DFT results

## Hf2GaSb3 in P-4m2, No. 115, neutral interstitial B atom, 24-atom host supercell, chemical potentials taken from the elemental phases
GGA-PBEsol results
energy of formation: 1.25 eV

## PtCuAl4 in R-3m, (11-20) surface, 8.2 Å film
r²SCAN results
WF: 4.52 eV